Calculated properties

LAK on r2SCAN geometries gives an O atom (neighbours Zn at 1.95 Å (which has 4 O), Zn at 1.96 Å (4 O), Zn at 2.01 Å (4 O), Zn at 2.11 Å (4 O); 2.0 Å from the defect) at an O vacancy (charge +2; the missing O was bonded to 1 Ga and 3 Zn; nearest metals Zn at 2.0 Å, Zn at 2.1 Å, Zn at 2.1 Å, Ga at 2.5 Å and Zn at 3.2 Å) in a-In–Ga–Zn–O with cation ratio In:Ga:Zn = 1:3:6 (remark: such values missed their lab check; a learned potential made the glass) a ¹⁷O quadrupole coupling constant (C_Q) of 1.84 MHz and an electric field gradient asymmetry parameter of 0.58.
r2SCAN meta-GGA predicts that a Tc substitutional on Ga in zinc-blende gallium monoarsenide [No. 216] (in its lowest form at each charge) has a (1+/0) thermodynamic transition level above the valence band edge of 0.04 eV, a ∂(ε(+1/0) − E_VBM)/∂P of -16 meV/GPa and a linear pressure coefficient of E_CBM − ε(+1/0) of 127 meV/GPa.
rev-vdW-DF2//r2SCAN+rVV10 gives the reaction F* + H* → HF(g) (recombinative desorption) at two top atoms that face each other across a trough (Ge-F and Sn-H) on otherwise hydrogen-covered germanium (110) surface (1.36 nm² cell) (remark: r2SCAN+rVV10 missed its lab check on barriers) an activation barrier of 0.93 eV, an energy barrier of the reverse surface reaction, from adsorbed products of 0.05 eV and an energetic span of the reaction path, desorption included (largest rise from any state to a later one) of 1.31 eV.
ωB97M-V/C-PCM//B3LYP-D4 gives the solution-phase reaction H₂O + Ge(OH)(GeH₃)₂(OGeH₃) → GeH₃(OH) + Ge(OH)₂(GeH₃)₂ (solvent: water) (undissociated molecules at 1 mol/L in pure water, no explicit solvent) (remark: checked against only a few measurements) a Gibbs free energy change for the reaction at 25 °C of -2.3 kJ mol⁻¹.